Computed values

compound, symmetry, case, functional, formation energy [eV]
Pt₉InSn₂, "P4/mmm, #123", "V_Pt⁰ (site 3 of 4), 24-atom supercell, elemental reference states", PET-OMat-S (machine-learned potential), 0.91